Simulation summary

| Formula | Symmetry | System | Theory | Remark | Result |
|---|---|---|---|---|---|
| bare, unpassivated (0001) surface of the α polymorph of Al$_{2}$O$_{3}$ | - | surface Al atom (bonded to 3 O and H; 0.4 Å above the adsorbate-free surface's top heavy atom) beside intact adsorbed SiHCl3, coverage 0.73 per nm² | HSE06 ΔSCF on r2SCAN+rVV10 geometries | its lab check passed, but had no case like this; its calibration, in a metal, may not carry over; at best metastable, as a reacted form is lower; a bond of the surface opens | Al 2p3/2 binding energy (referenced to the vacuum level of the adsorbate-free surface, calibrated to one measured line) 78.98 eV |
| protonation of adsorbed acac by N$_2$H$_4$* to form Hacac* and NH$_2$NH* on Ir(211) | - | Hacac: acetylacetone (enol), acac: acetylacetonate | r2SCAN+rVV10//rev-vdW-DF2 | not checked against measurements | reaction energy with each species adsorbed separately 0.03 eV |
| the reaction Ru(cyclo[CH2CHCHCHCHCH])(CO)3* → Ru(CO)3* + cyclo[CH2CHCHCHCHCH]* on Ru(10-11) | - | - | harmonic transition-state theory on RPBE//rev-vdW-DF2 | the barrier may be too low, as DFT didn't follow the whole path | log10 of the rate constant of the forward reaction in s⁻¹ at 200 °C 13.0; log10 of the rate constant of the forward reaction in s⁻¹ at 300 °C 13.1; log10 of the rate constant of the forward reaction in s⁻¹ at 400 °C 13.1 |
| polar orthorhombic (Pca21) ZrO2 with Zn on 6.25% of the cation sites and compensating vacancies on 3.12% of the O sites | - | stress-free, one quasi-random Zr30Zn2O62 cell, lowest unconstrained path found for polarization reversal in 32 formula units | DFT-r2SCAN | not checked against measurements | polarisation switching barrier 8.3 meV per formula unit |
| hydroxylated α-cristobalite SiO$_{2}$(101) (single silanols, 4.9 OH/nm²) | - | Si atom (in Cl3Si; bonded to 3 Cl, and to O of the surface) of the adsorbed product of the step O-SiMe3* + SiCl4 → O-SiCl3* + SiMe3Cl (earlier: SiMe3(NMe2) binds at O-H and loses NMe2 as HNMe2), coverage 0.61 per nm² | r2SCAN+rVV10 | the product may have lower forms | d$_{min}$(Si–Cl) 2.02 Å; largest bond length d(Si–Cl) 2.03 Å; distance from adsorbate Si to the bonded surface O atom 1.60 Å; height relative to the topmost heavy atom of the surface before adsorption 1.2 Å |
| clean (111) surface of copper | - | C atom (bonded to H, N and 2 C; one of 2 alike) of intact adsorbed SiH3(NiPr2), coverage 1.14 per nm² | RPBE ΔSCF on r2SCAN+rVV10 geometries | not checked against measurements; at best metastable, as a reacted form is lower; the hole is probably overscreened in this small cell | core-level C 1s binding-energy shift (relative to C bonded to H, N and 2 C in gaseous SiH3(NiPr2), after adding the adsorbate-free surface's work function) -1.03 eV |
| zincite (ZnO) | - | copper substituting for zinc (CuZn), charge +1, spin 1, about C1 symmetry, nucleus: Zn with 4 O at 1.95 to 2.04 Å, 3.21 Å from the atom with the most spin | DD-PBE0 on HSE06 geometries | - | ⁶⁷Zn quadrupolar coupling constant C$_{Q}$ 12.1 MHz; net unpaired spin inside the atomic Voronoi polyhedron 0.006 electrons |
| the Σ59 (7-13)[11-2] symmetric tilt grain boundary in diamond-cubic Ge | - | - | DFT-r2SCAN | - | shortest distance between two germanium atoms 2.37 Å |
| the aqueous conversion of [NbO(NO3)(OH)2(H2O)2] (distorted octahedral, singlet, ligand bound by 1 O) to [NbO(NO3)(OH)2(H2O)2] (pentagonal bipyramidal, singlet, ligand bound by 2 O) | - | ligand, in any protonation state: nitrate | ωB97M-V/SMD//B3LYP-D4 with no outer waters | not checked against measurements | ΔG° at 25 °C 14.4 kJ mol⁻¹ |
| bare m-ZrO$_{2}$($\bar{1}$11) surface | - | C atom (bonded to 3 H and O) of intact adsorbed MeOH, coverage 0.75 per nm² | HSE06 ΔSCF on r2SCAN+rVV10 geometries | not checked against measurements | binding-energy shift of the C 1s XPS peak relative to C attached to 3 H and one O in gaseous methyl alcohol -0.76 eV |
| GaAs(100)-(2×2), ending in As dimers with one H each | - | etch step *AsH + HBr(g) → Br (on 2 Ga) + *AsH-H (HBr splitting its H-Br bond), 1.28 nm² cell | ωB97M-V//r2SCAN+rVV10 | not checked against measurements | pre-reaction adsorption energy, negative for a bound state -0.33 eV; reaction energy with the separated reactants as the zero of energy -0.91 eV |
| hexagonal YPdAl | - | r2SCAN structure | LAK + Boltzmann transport with a constant mean free path | the same calculation in r2SCAN missed its lab check; may not be converged; so anisotropic that a polycrystal's value can lie far from the mean | apparent charge-carrier density from the modulus of the mean Hall constant at 295 K 19.8 ×10²² cm⁻³; μ$_{H}$(295 K) per nm of mean free path 0.243 cm² V⁻¹ s⁻¹ |
| (10$\bar{1}$0)-cut slab of B4 (wurtzite, P63mc) AlN with 6 cationic layers and vacuum on both sides | - | at +2% biaxial strain, bare | HSE06 on r2SCAN+rVV10 geometries | not checked against measurements; the k-mesh can miss a band edge | EA (bulk band edge, mean of both faces) 1.43 eV |
| BN | F$\bar{4}$3m, #216 | ruthenium substituting for boron (RuB) | r2SCAN with HSE06 band edges | such peaks were too low in GaN | emission peak energy for radiative hole capture in charge state 0 2.92 eV |
| third transition state in the aqueous oxidation of the Ge-Si bond of GeH(SiH3)F-SiH3 (a cluster model of SiGe) by HO2⁻ | - | 3 further explicit waters, etchant at 1 mol/L, multistep oxidation; at this point: Ge-O forms, Ge-Si breaks, O-O breaks and H transfer | ωB97M-V/SMD//B3LYP-D4 | - | WBI(Ge–Si_leaving) 0.39; q$_{IAO}$(central Ge) 0.33 e; IAO partial charge of the leaving silicon atom 0.84 e; Wiberg bond index of the forming Ge–O bond 0.16 |
| β-Si$_{3}$N$_{4}$ | P6$_{3}$/m, #176 | oxygen–phosphorus complex (ON–PSi), charge 0, on the N site with 3 Si at 1.73 Å, atom: P with 3 N at 1.73 to 1.77 Å, part of the defect | HSE06 ΔSCF on r2SCAN geometries | such values missed their lab check, which had only other elements | P 2p core-level binding energy shift relative to substitutional P on the Si site in charge state +1 -2.95 eV |
| tetragonal (P42/nmc) Hf0.5Zr0.5O2 with Sc on 3.12% of the cation sites and P on 3.12% of the cation sites | - | stress-free, one quasi-random Hf15Zr15ScPO64 cell | r2SCAN+rVV10 | this method missed its lab check; functionals disagree widely | orientationally averaged static dielectric constant, clamped cell 49.1; lowest principal static dielectric constant at constant strain 21.6; middle principal static relative permittivity at fixed strain 58.6; maximum principal value of the clamped static dielectric tensor (constant strain) 67.1 |
| gaseous n-C4H10 | - | name: butane | r2SCAN-D4//ωB97X-D3(BJ) | this method's mean absolute error is over its lab check's limit | vertical ionization potential 10.81 eV |
| cleavage of one Al–I bond in adsorbed Al(CH$_{3}$CH(CH$_{2}$)CH$_{3}$)I2 to give adsorbed Al(CH$_{3}$CH(CH$_{2}$)CH$_{3}$)I and I on Al-terminated Al$_{3}$Ti(110) | - | - | harmonic transition-state theory on optB88-vdW//rev-vdW-DF2 | the same calculation in rev-vdW-DF2 missed its lab check on barriers | log₁₀(k_−1/s⁻¹), reverse step, per site with θ = 1 for each reacting adsorbate, T = 300 °C 11.9; log10 of the reaction probability per incident gas molecule at 300 °C 0.0 |
| amorphous SiC:H dielectric whose H atomic fraction is 42% (represented by Si$_{40}$C$_{44}$H$_{60}$) | - | reaction Si-C + NH3 → Si-NH2 + H-C of one molecule with one Si-C bond, at one 1.88 Å bond picked as typical, with the attacked Si bonded to 4 C, and the leaving C to 2 H and 2 Si at angles of 107°, 108° and 111° to the bond | r2SCAN+rVV10 | this method missed its lab check on reaction energies; the glass is a bond-switching model | E(product) − E(empty glass) − E(free molecule) 1.23 eV |
| B19 MoRh | - | r2SCAN structure, axes b < a < c | DFT-HSE06 | the lattice has imaginary phonons at 295 K in one or more functionals | Fermi velocity averaged over the Fermi surface 7.47 ×10⁵ m/s |
| wurtzite AlN doped with 8.33% Gd on the cation sites | - | stress-free, one quasi-random Al44Gd4N48 cell, single domain | DFT-PBEsol | the same calculation in r2SCAN+rVV10 missed its lab check | d33 8.1 pm/V; d31 -3.4 pm/V; d15 -3.7 pm/V; substrate-clamped piezoelectric response d33,f along c 5.56 pm/V |
| octafluorocyclobutane adsorbed on bare Cu2O(111) | - | coverage 0.81 per nm², intact | rev-vdW-DF2//r2SCAN+rVV10 | not checked against measurements; the surface is metastable, as it has a lower form | adsorbate binding energy E$_{b}$ (more negative = stronger binding) -0.28 eV |
| single N-for-O substitution in an amorphous InGaZnO$_{4}$ model obtained by cooling at 270 K ps⁻¹ | - | at an O site originally bonded to Ga at 1.82 Å, In at 2.13 Å, In at 2.18 Å, Fermi level at the conduction band minimum, against ½N2 and ½O2 | DFT-r2SCAN | a learned potential made the glass; not checked against measurements, and a related check on crystals missed; one site in one model | formation energy in charge state +1 5.32 eV; formation energy in charge state -1 4.26 eV |